Within DFT-r2SCAN, InSb (under uniaxial strain of +3.6% in the [110] direction) is found to have a D<sub>calc</sub> of 5.488 g/cm^3, an average distance from each atom to its closest neighbor of 2.841 angstrom, a minimum first-shell coordination distance d<sub>min</sub> of In of 2.841 angstrom, a first-shell In bond distance (max.) of 2.870 angstrom and a mean transverse normal strain of -0.966 %. When unstrained InSb (F-43m) is measured, the density is 5.78 g/cm³ (300 K).
Within SevenNet-0 (machine-learned potential), tetragonal Zr<sub>2</sub>TiCu (space group P4/mmm) (remark: doubtful: it relaxed to a cell whose proportions differ from the given one's by over 8%; without LO-TO splitting) is found to have a highest optical phonon frequency at Γ of 151 cm-1.